DFT results

We ran r2SCAN on r2SCAN+rVV10 geometries on the reaction In-O + H2O → In-OH + H-O of one molecule with one In-O bond in InGaZnO4 (amorphous) (at one 2.09 Å bond picked as typical, with the attacked In bonded to 5 O, and the leaving O to 1 Ga, 1 Zn and 1 In at angles of 102° and 137° to the bond) (remark: the same calculation in r2SCAN+rVV10 missed its lab check on reaction energies; a learned potential made the glass; other bonds change too; the search is unsure in glasses with a metal; the attacked bond doesn't fully break; the search may have missed a lower form) and found that its reaction energy (from the free gas and the empty glass, negative if favourable) is 1.29 eV. We ran RPBE//r2SCAN+rVV10 on the etch step *Hf + *OH + HF(g) → *Hf-F + H2O(g) (HF turning OH into H2O) on amorphous HfO2 with a surface OH concentration of 6.7 × 10¹⁴ cm⁻² (1.19 nm² cell) (remark: not checked against measurements; a better way to the gas may need less; one patch of a glass that a learned potential made; other bonds change too) and found that its overall barrier (largest rise from any state to a later one, desorption included) is 0.37 eV. When the reaction MoO2Cl2 → MoO2Cl* + Cl* at a full inhibitor layer of aniline (bound by aniline → aniline*; 1.8 per nm²) on bare Pt(111) (1.67 nm² cell) is calculated with r2SCAN+rVV10 (remark: an unconfirmed saddle), the Bader charge of the reacting Mo atom at the transition state is 2.25 e and the Bader charge of the reacting Cl atom at the transition state is -0.51 e. When pyridine on clean Ru(0001) (coverage 0.99 per nm², intact) is calculated with RPA@PBEsol//r2SCAN+rVV10 (remark: this method missed its lab check), the adsorption energy (negative if bound) is -2.20 eV. We ran r2SCAN+rVV10 on the band of the Si-O stretch of OH bonded to Si (mixed with the bend of OH bonded to Si; motion of the slab's own bonds; 3 modes per cell) at the reacting site before the step O-H* + SiMe2(NMe2)2 → O-SiMe2(NMe2)* + HNMe2 on OH-terminated α-cristobalite SiO2(101) with 4.9 single Si-OH groups per nm² (1.6 nm² cell) (remark: not checked against measurements) and found that its infrared intensity (per cell, field normal to the surface) is 300 km/mol. We ran RPBE ΔSCF on r2SCAN+rVV10 geometries on a C atom (bonded to 3 H and C) of intact adsorbed EtOH on bare C54-TiSi2(001) (coverage 0.64 per nm²) (remark: not checked against measurements; the thin slab distorts; the surface is metastable, as it has a lower form; the hole is probably overscreened in this small cell) and found that its core-level C 1s binding-energy shift (relative to C bonded to 3 H and C in gaseous EtOH, after adding the adsorbate-free surface's work function) is -0.96 eV. We ran PBE0-D3(BJ) on the gas-phase reaction [Ti(NHMe)4]2 → 2 Ti(NHMe)4 (remark: not checked against measurements) and found that its dissociation enthalpy at 298 K is 104.2 kJ/mol and its reaction entropy at 298 K and 1 bar is 273 J/(mol K). When CH3C(CH)CH/Al3Sc(111) with mixed Al/Sc termination is calculated with RPBE//rev-vdW-DF2 (remark: the same calculation in rev-vdW-DF2 missed its lab check), the formation energy (against CH4(g) and H2(g)) is 4.36 eV. We ran r2SCAN+rVV10//rev-vdW-DF2 on NH* on Al/Co-terminated CoAl(110) (0.91 nm² cell) (remark: not checked against measurements; the slab's lower magnetic state isn't used) and found that its mean formation energy per adsorbate (1.1 per nm², against NH3(g) and H2(g)) is -0.53 eV, its mean formation energy per adsorbate (4.4 per nm², against NH3(g) and H2(g)) is -0.65 eV, its mean formation energy per adsorbate (6.6 per nm², against NH3(g) and H2(g)) is -0.62 eV and its mean formation energy per adsorbate (14.3 per nm², against NH3(g) and H2(g)) is 0.06 eV. When an In atom (neighbours O at 2.05, 2.15, 2.21 and 2.50 Å; H at 1.78 Å; nearest metal Zn at 3.31 Å; 1.78 Å from the defect) at an O vacancy holding one H (charge +1; as H on metal; the missing O was bonded to 2 In and 1 Ga; nearest metals In at 2.0 Å, In at 2.4 Å, Ga at 2.4 Å, Ga at 3.2 Å and Zn at 3.5 Å) in amorphous phase of In-Ga-Zn-O with 3:1:2 cation stoichiometry is calculated with LAK ΔSCF on r2SCAN geometries (remark: not checked against measurements; a learned potential made the glass; without the cell's charged background, about 0.2 eV higher per unit of positive charge), the core-level In 3d binding-energy shift (relative to its element's mean in the defect-free film) is 0.13 eV. When an O atom (bonded to 3 In; to 4 In without the defect; 2.84 Å from the defect) at interstitial H (charge -1; as H on metal; nearest metals In at 1.7 Å, In at 1.9 Å, In at 2.7 Å, In at 2.8 Å and In at 3.4 Å) in non-crystalline In-Zn oxide of metal composition In:Zn = 1:1 is calculated with DFT (r2SCAN) (remark: such values missed their lab check; a learned potential made the glass; usually not the lowest form at this charge), the quadrupole coupling C_Q of ¹⁷O is 3.94 MHz and the field-gradient asymmetry η is 0.67. When a Si dangling bond (backed by two Si and one O) near the interface of HfSiO4 on Si(001) (0.6 Å into the Si from interface 2, the lower (001) face of Si against HfSiO4, total charge 0, reaction: Si• + H2O → Si-OH + H) is calculated with HSE06 + transition-state theory with a kT/h prefactor (remark: one path at one site in one model; the bonds that change differ from those named; the released atom ends up bonded, not free; the products have a lower arrangement; not checked against measurements), the log10 of the zero-point-corrected reverse rate per second (at 125 °C) is 5.0 and the log10 of the zero-point-corrected reverse rate per second (at 400 °C) is 8.5.